{"compound": "ordered Hf0.5Zr0.5O2", "space_group": "No. 7", "system": "(Al_{Hf}–N_{O}) defect complex, polar orthorhombic phase, Hf and Zr in alternate (001) planes, charge +1, spin 1/2, on the O site with 2 Hf and 1 Zr at a mean 2.11 Å, about C1 symmetry, nucleus: Zr with 6 O at 2.03 to 2.22 Å and 1 N at 2.36 Å, 2.36 Å from the atom with the most spin", "method": "HSE06 hybrid DFT", "remark": "the isotropic part is numerically unsure by about 3 MHz; the isotropic part lacks core polarization", "⁹¹Zr isotropic hyperfine coupling constant [MHz]": 8.51}
{"compound": "monoclinic ZrO2", "system": "Mn_{Zr}, charge +2, spin 1/2, about C1 symmetry, nucleus: Zr with 7 O at 2.03 to 2.33 Å, 3.94 Å from the atom with the most spin", "method": "r2SCAN on HSE06 geometries", "remark": "hardly checked against measurements for such a metal; the ground state is unsure; may be spin-contaminated; the isotropic part is numerically unsure by about 3 MHz; the isotropic part lacks core polarization; in a test radical the isotropic part was over 25% off the all-electron value", "⁹¹Zr isotropic hyperfine coupling constant [MHz]": -17.0}